wurtzite GaN, B_Ga-As_N complex, charge 0, Cs symmetry, local vibrational mode: the 2nd highest of 5
functional: DFT-r2SCAN
remark: may lie within the host's longitudinal optical band
proportion of the vibrational mode's kinetic energy localised on the boron of the defect: 0.34
modal KE fraction (N neighbour, 1.65 Å from defect B): 0.17
fraction of the mode's kinetic energy on an N atom 1.63 Å from the defect's B (larger fraction of 2 such atoms): 0.07
kinetic energy distribution (KED) fraction for the more weakly contributing of 2 N atoms located 1.63 Å from the defect B: 0.07
tilt of the defect B atom's oscillation direction away from the c-axis: 87 degrees

zincblende InP, P_In-Mg_In complex, charge 0, C1 symmetry, local vibrational mode: the 12th highest of 12 found about its light atoms, in a phonon gap
functional: DFT-r2SCAN
remark: further local modes may be missing
fraction of the mode's kinetic energy on one P atom 2.25 Å from the defect P atom: 0.03
vibration angle of the defect's P atom from a ⟨110⟩ direction: 19 degrees